| Formula | Space group | System | Method | Remark | Result |
|---|---|---|---|---|---|
| Bi2ScAlO6 | R3m | 1 + 1 superlattice | RPBE | - | hole effective mass (harmonic mean over directions) 1.586 m_0 |
| GeSe2 | - | sheet, two layers, parallel, Se over Se | PBE+D3(BJ) | - | unit cell dimension a 3.578 Å; mean nearest-neighbor separation 2.566 Å; out-of-plane distance between the outermost atoms 9.723 Å; center-to-center interlayer distance 6.679 Å |
| molybdenum disulphide | - | free-standing 2D crystal, bilayer, 180° twist, S above a hollow site | PBE+D3(BJ) | - | unit cell dimension a 3.153 Å; mean nearest-neighbor separation 2.401 Å; out-of-plane distance between the outermost atoms 9.224 Å; center-to-center interlayer distance 6.090 Å |
| MoSSe | - | free-standing 2D crystal, parallel-stacked bilayer, Se on top of S | hybrid DFT (HSE06) | doubtful | ionization potential 6.39 eV |